Calculated properties

Fe<sub>5</sub>O<sub>6</sub> (space group P2<sub>1</sub>, #4), gap: own, wavelength: 589, thickness: 30 | r2SCAN+U with independent particles and r2SCAN+U's gap, where absorption reaches 1 per μm (remark: by direct transitions alone, 0.03 eV above the indirect gap) | photon energy at which absorption reaches 1 per μm 1.40 eV
CuYO<sub>3</sub> (space group Pnma, #62) | r2SCAN+U+rVV10 with independent particles and r2SCAN+U+rVV10's gap, where absorption reaches 1 per μm (remark: by direct transitions alone, 0.25 eV above the indirect gap) | photon energy at which absorption reaches 1 per μm 0.83 eV